Crystal & Symmetry & Case & Theory & Result \\
\hline
H$_6$LiMnTl$_2$ & P$\bar{3}$m1 & - & r2SCAN & mean atomic volume 12.9 Å^3/atom \\
AgBSe$_2$ & I$\bar{4}$2d & (110) surface plane, 4.0 Å film & r2SCAN & CBM depth below vacuum 3.61 eV \\
Al$_3$NZr$_5$ & P6$_3$/mcm & S$_{\mathrm{N}}$ defect, 1 in 4 & MACE-MPA-0 (machine-learned potential) & energy of substitution 0.49 eV \\
ThOI2 & R3m & - & rVV10 & mean atomic volume 29.3 Å^3/atom \\